Relaxed structures from a DFT study of a free-standing (111) film of 5 cation layers cut from cubic (Fm-3m) ZrO2; with 1 HF taken up on each face per 45 Å² cell

They can include metastable forms, forms that only their symmetry keeps from distorting, and reference structures, such as a clean host or a free molecule. Many lattices were held, and may come from another functional. Learned potentials proposed many of the starting structures, and made any amorphous part.

A film (2 F, 2 H, 40 O and 20 Zr atoms), relaxed in r2SCAN+rVV10:
64
Lattice="7.1838 0 0 3.5919 6.2214 0 0 0 30.4" pbc="T T F"
F 7.353 2.037 7.011
H 2.163 1.05 7.179
O 2.303 0.954 8.127
O 7.394 4.401 8.486
O 5.36 0.956 8.573
O 3.637 4.172 8.608
Zr 7.256 2.139 8.938
Zr 9.102 5.23 9.211
Zr 3.781 2.141 9.337
Zr 5.543 5.188 9.354
O 5.655 3.141 9.837
O 0.372 0.273 9.864
O 1.769 2.878 10.006
O 3.48 0.112 10.197
O 9.24 5.239 11.244
O 3.829 2.292 11.386
O 5.296 5.051 11.512
O 7.135 2.051 11.749
Zr 1.847 3.093 12.119
Zr 0.084 0.035 12.202
Zr 3.66 0.018 12.235
Zr 5.5 3.119 12.265
O 2.021 1.098 12.777
O 7.426 4.295 12.851
O 5.292 0.914 13.074
O 3.443 4.122 13.106
O 0.198 0.127 14.313
O 5.575 3.191 14.306
O 8.835 2.98 14.574
O 7.032 6.132 14.614
Zr 1.81 1.033 15.244
Zr 5.398 1.017 15.187
Zr 3.577 4.115 15.152
Zr 7.219 4.128 15.208
O 3.78 2.159 15.831
O 9.131 5.246 15.772
O 6.98 1.982 16.102
O 5.217 5.047 16.07
O 1.891 1.139 17.29
O 7.336 4.183 17.321
O 5.215 0.861 17.582
O 3.345 4.025 17.58
Zr 5.319 5.089 18.115
Zr 7.116 2.02 18.21
Zr 8.927 5.135 18.172
Zr 3.579 2.025 18.263
O 5.436 3.133 18.634
O 0.159 0.022 18.889
O 6.874 6.126 19.01
O 8.796 2.911 19.151
O 8.938 5.334 20.204
O 3.805 1.986 20.383
O 6.759 1.891 20.535
O 5.223 4.964 20.555
Zr 10.696 6.09 21.044
Zr 7.026 6.094 21.055
Zr 8.877 3.032 21.187
Zr 5.29 3.08 21.462
O 1.749 1.011 21.787
O 7.265 4.133 21.823
O 3.264 4.093 21.916
O 5.2 0.565 22.266
H 5.185 0.73 23.216
F 5.333 2.948 23.389

A film (2 F, 2 H, 40 O and 20 Zr atoms), relaxed in r2SCAN+rVV10:
64
Lattice="7.1838 0 0 3.5919 6.2214 0 0 0 30.4" pbc="T T F"
F 5.332 5.341 7.022
H 1.604 1.328 7.19
O 1.617 1.504 8.137
O 3.269 4.191 8.498
O 5.339 1.052 8.618
O 7.267 4.154 8.582
Zr 5.292 5.205 8.95
Zr 8.879 5.253 9.221
Zr 7.031 2.19 9.347
Zr 3.514 2.193 9.361
O 5.231 3.317 9.849
O 3.167 0.172 9.881
O 0.215 0.085 10.018
O 1.75 2.951 10.199
O 8.806 5.374 11.254
O 6.877 2.157 11.399
O 3.75 2.054 11.511
O 5.421 5.146 11.766
Zr 7.168 0.043 12.144
Zr 3.515 0.045 12.207
Zr 8.923 3.152 12.23
Zr 5.321 3.193 12.271
O 1.636 1.198 12.785
O 3.333 4.262 12.865
O 5.466 0.922 13.11
O 7.339 4.122 13.075
O 3.374 0.091 14.324
O 5.234 3.242 14.312
O 1.918 3.024 14.627
O 3.78 6.149 14.557
Zr 5.392 1.038 15.158
Zr 1.789 1.052 15.243
Zr 7.198 4.145 15.192
Zr 3.574 4.166 15.208
O 6.993 2.162 15.844
O 8.854 5.287 15.774
O 3.806 1.998 16.077
O 5.539 5.07 16.09
O 1.715 1.169 17.291
O 3.434 4.188 17.326
O 7.439 4.049 17.535
O 5.545 0.892 17.616
Zr 5.452 5.117 18.131
Zr 3.666 2.044 18.194
Zr 9.033 5.159 18.171
Zr 7.197 2.047 18.256
O 5.352 3.165 18.636
O 3.431 0.035 18.889
O 3.896 6.153 19.002
O 1.966 2.937 19.147
O 9.021 5.36 20.203
O 6.966 2.004 20.383
O 4.014 1.917 20.519
O 5.541 4.995 20.553
Zr 7.258 6.119 21.04
Zr 3.742 6.122 21.054
Zr 1.892 3.06 21.18
Zr 5.48 3.106 21.45
O 1.842 1.038 21.783
O 3.506 4.157 21.819
O 7.502 4.12 21.904
O 5.563 0.585 22.264
H 5.575 0.767 23.21
F 5.439 2.968 23.378
